Calculated properties

Compound & Symmetry & Case & Method & Remark & Highest phonon wavenumber at q = 0 (without LO–TO splitting) [cm-1] \\
\hline
SnIn$_2$MgO$_6$ & R3 & uniaxial strain ∥ [1$\bar{1}$00]: +1% & r2SCAN & without LO-TO splitting & 632 \\